DFT results

Hg3AsBr3 (P-3m1)
functional: HSE06+D3
formation energy: -0.39 eV/atom

BaAgAsSe6 (R3)
functional: r²SCAN+rVV10
formation energy: -0.48 eV/atom

Zr3Ga (P6_3/mmc)
functional: r2SCAN
formation energy: -0.33 eV/atom

Na2BiCuBr6 (R3)
functional: r²SCAN+rVV10
formation energy: -1.09 eV/atom

ScTaN2 (R-3m)
functional: r2SCAN
formation energy: -1.72 eV/atom

ReRuP (Pnma)
functional: r2SCAN
formation energy: -0.34 eV/atom

RaRu2B2 (I4/mmm)
functional: r2SCAN
formation energy: -0.29 eV/atom

LiV2ReO9 (P4/n)
functional: HSE06
formation energy: -2.08 eV/atom

YCd2GaS4 (P-3m1)
functional: HSE06
formation energy: -1.11 eV/atom

Li2IrPd (R-3m)
functional: r2SCAN
formation energy: -0.32 eV/atom

HfGeTe (P4/nmm)
functional: r²SCAN+D4
formation energy: -0.75 eV/atom

Cs2AgCuI4 (P-4m2)
functional: r²SCAN+rVV10
formation energy: -1.00 eV/atom

LaBN (Cmcm)
functional: r2SCAN
formation energy: -1.19 eV/atom

ZrPt (Cmcm)
functional: r2SCAN
formation energy: -1.21 eV/atom
expt.: formation enthalpy = -190 kJ/mol

MgNb2O4 (Pmma)
functional: r2SCAN
formation energy: -2.73 eV/atom

LiBi2 (P4/mmm)
functional: r²SCAN+rVV10
formation energy: -0.23 eV/atom

V2Os (I4/mmm)
functional: r2SCAN
formation energy: -0.42 eV/atom

Rb3AgSn4 (Pmmn)
functional: r²SCAN+rVV10
formation energy: -0.32 eV/atom

NaNbWO6 (R3), without spin polarization
functional: r2SCAN
formation energy: -2.55 eV/atom

NaAgY2S4 (P2/m)
functional: r2SCAN
formation energy: -1.83 eV/atom

SnB2O3F2 (P31m)
functional: r2SCAN
formation energy: -2.52 eV/atom

PtSnTe (P213)
functional: r2SCAN
formation energy: -0.55 eV/atom

Li2PdH4 (Cmce)
functional: r2SCAN
formation energy: -0.34 eV/atom

BaSmCuFeO5 (P4mm)
functional: r2SCAN
formation energy: -2.42 eV/atom